DFT results

r²SCAN run on La3Pt7Ga4 intermetallic (C2/m) finished: mean interband ε2 from 800 to 2500 nm = 38
r²SCAN run on SrIrAuGa2 intermetallic (P4/nmm) finished: field gradient Vzz (Sr) = 1.71 ×10²¹ V/m², field gradient's asymmetry (Sr) = 0.00, quadrupole coupling size (Sr) = 12.6 MHz, highest NQR line (Sr) = 2.11 MHz
r2SCAN+rVV10 run on K2C6O4Br2·2H2O (P21/c) finished: bulk over shear modulus = 2.03, longitudinal sound speed = 3.88 km/s, transverse sound speed = 2.12 km/s, mean sound speed = 2.36 km/s, Debye temperature = 300 K, minimum lattice thermal conductivity = 0.82 W/(m K)
r2SCAN+rVV10 shifted to the HSE06 gap run on spinel CaS4Y2 finished: onset of direct absorption at 10 per μm = 4.03 eV, direct absorption at 589 nm = 0.00 per μm, efficiency of an ideal solar cell 0.5 μm thick by direct absorption = 0.5 %
r2SCAN+rVV10 run on potassium strontium tantalum selenide KSrTaSe4 (P2_1/m) finished: electrons per atom (filled shells, K 3p) = 6.0, band centre from the valence band top (filled shells, K 3p) = -13.16 eV, electrons per atom (filled shells, Ta 5d) = 3.7, electrons per atom (filled shells, Se 4p) = 4.8, band centre from the valence band top (filled shells, Se 4p) = -1.73 eV
r2SCAN+rVV10 run on C24H40O2 (P-1) finished: electron density of states mass = 7.5 m_e, effective density of conduction states at 300 K = 5.1e+20 per cm³, distance to the next conduction band = 0.16 eV, hole mass = 14 m_e, hole density of states mass = 10 m_e, effective density of valence states at 300 K = 8.5e+20 per cm³
r²SCAN run on calcium iron phosphide CaFeP (P4/nmm) finished: mean spins with what they induce (Fe) = 2.96 μB
r2SCAN + SOC run on Ge2TeSe (R-3m) finished: valence spin splitting = 0.00 meV, valence spin splitting coefficient α = 0.00 eV Å, conduction split off energy = 0.20 eV, conduction spin splitting = 0.00 meV, conduction spin splitting coefficient α = 0.00 eV Å
r2SCAN+U run on CaNi2O14P4 (P1) finished: bulk over shear modulus = 1.79, longitudinal sound speed = 5.93 km/s, transverse sound speed = 3.35 km/s, mean sound speed = 3.73 km/s, Debye temperature = 488 K, minimum lattice thermal conductivity = 1.4 W/(m K)
r²SCAN run on strontium rhodium zinc silicide SrRhZnSi2 (I-4m2) finished: wavelength (dip in reflectance) = 600 nm, reflectance (dip in reflectance) = 31 %
r2SCAN+rVV10 run on nickel titanium telluride NiTiTe2 (Cmce) finished: permittivity at 633 nm (ε1) = 7.9, permittivity at 633 nm (ε2) = 14
r²SCAN run on barium tin fluoride BaSnF6 (Fm-3m) finished: bulk over shear modulus = 2.98, longitudinal sound speed = 4.40 km/s, transverse sound speed = 2.12 km/s, mean sound speed = 2.38 km/s, Debye temperature = 247 K, minimum lattice thermal conductivity = 0.58 W/(m K)
r²SCAN run on CaCe2N5P (I4/mcm) finished: nearest neighbours (P–N) = 1.65 Å, nearest neighbours (Ce–N) = 2.32 Å, nearest neighbours (Ca–N) = 2.64 Å
r2SCAN+U shifted to the HSE06 gap run on sodium aluminum chromium fluoride NaAlCrF6 (Imma) finished: refractive index at long wavelengths = 1.40, electronic permittivity = 1.95, refractive index at 589 nm = 1.40, birefringence at long wavelengths = 0.029, birefringence at 589 nm = 0.033, Abbe number = 76
r²SCAN run on indium niobium oxide InNbO4 (C2/m) finished: elastic constant (C11) = 234 GPa, elastic constant (C12) = 140 GPa, elastic constant (C13) = 112 GPa, elastic constant (C22) = 292 GPa, elastic constant (C23) = 90.2 GPa, elastic constant (C33) = 283 GPa
r²SCAN run on rubidium sodium indium oxide Rb2Na3InO4 (Pnnm) finished: electrons per atom (filled shells, O 2p) = 5.2, band centre from the valence band top (filled shells, O 2p) = -0.72 eV
r²SCAN run on hafnium vanadium carbide Hf2V2C3 (C2/m) finished: electrons per atom (filled shells, Hf 5d) = 2.9, electrons per atom (filled shells, V 3d) = 3.8, band centre from the Fermi level (filled shells, V 3d) = -2.71 eV, electrons per atom (filled shells, C 2p) = 3.3, band centre from the Fermi level (filled shells, C 2p) = -3.93 eV
r2SCAN+rVV10 shifted to the HSE06 gap run on barium strontium indium arsenide BaSr2In2As4 (C2/m) finished: refractive index at 589 nm (at 33° from c) = 3.60, refractive index at 589 nm (along b) = 3.80, refractive index at 589 nm (at 14° from a) = 3.82
r2SCAN+rVV10 run on BaAuSb2 (Cmcm) finished: colour CIELAB (L*) = 71, colour CIELAB (a*) = 1, colour CIELAB (b*) = 1, colour CIELAB (C*) = 1
r²SCAN run on BaLa2Ni (R3m) finished: site moments (Ba) = -0.04 μB
r²SCAN run on Ca2Pt4Ge3Bi (P-4m2) finished: field gradient Vzz (Ca) = 1.02 ×10²¹ V/m², field gradient's asymmetry (Ca) = 0.27, quadrupole coupling size (Ca) = 1.00 MHz, highest NQR line (Ca) = 0.213 MHz, field gradient Vzz (Bi) = -33.1 ×10²¹ V/m², field gradient's asymmetry (Bi) = 0.00
r2SCAN+rVV10 run on TlTbS2 (R-3m) finished: field gradient Vzz (Tl) = -7.42 ×10²¹ V/m², field gradient's asymmetry (Tl) = 0.00, field gradient Vzz (S) = 1.11 ×10²¹ V/m², field gradient's asymmetry (S) = 0.00, quadrupole coupling size (S) = 1.87 MHz, highest NQR line (S) = 0.935 MHz
r2SCAN shifted to the HSE06 gap run on sodium zinc chloride Na2Zn3Cl8 (R-3m) finished: onset of direct absorption at 1 per μm = 5.76 eV, calculated onset above band gap = 0.25 eV, onset of direct absorption at 10 per μm = 6.40 eV, direct absorption at 589 nm = 0.00 per μm, efficiency of an ideal solar cell 0.5 μm thick by direct absorption = 0.0 %
HSE run on lithium bismuth manganese oxide Li3BiMnO6 (C2) finished: sizes of the largest moments within atomic spheres (Mn) = 2.65 μB